Calculated properties

gaseous PbS2, name: lead disulfide
functional: ωB97M-V//ωB97X-D3(BJ)
weight of S-centered 3p orbitals in the relaxed anion's excess-electron orbital: 72 %
weight of Pb-centered 6p orbitals in the relaxed anion's excess-electron orbital: 12 %
weight of Pb-centered 6s orbitals in the relaxed anion's excess-electron orbital: 11 %
rms radius of the anion orbital holding the extra electron after geometry relaxation: 2.3 Å